First-principles data

formula & space group & case & theory & result \\
\hline
Ag2H2F5 & Immm & (010) surface, 7.2 Å film & HSE03 & density of states within about 0.2 eV of the Fermi level 0.314 states/eV per atom \\
Au1 La1 Ni1 Sn2 & Cmme & Sb$_{Sn}$ center (5-fold site), on 1 of 12 sublattice sites & hybrid DFT (HSE06) & density of states within about 0.4 eV of the Fermi level 0.311 states/eV per atom \\